Computed values

With LAK on r2SCAN geometries, we obtain for an O atom (bonded to 1 In, 1 Ga and 1 Zn; 3.18 Å from the defect) at interstitial H (charge -1; as H on metal; nearest metals Zn at 1.6 Å, In at 1.9 Å, Zn at 2.6 Å, Ga at 3.0 Å and In at 3.3 Å) in amorphous-phase InGaZnO₄ (remark: such values missed their lab check; a learned potential made the glass; usually not the lowest form at this charge) a quadrupole coupling C_Q of ¹⁷O of 4.65 MHz.